{"compound": "La2SSe2", "space_group": "#187", "method": "DFT-LDA", "C13 [GPa]": 14.86, "C33 [GPa]": 128.8, "C44 [GPa]": 6.16, "isotropic Poisson ratio (VRH)": 0.414, "aggregate compressional wave velocity VP [km s⁻¹]": 3.812, "polycrystalline transverse sound velocity [km s⁻¹]": 1.464}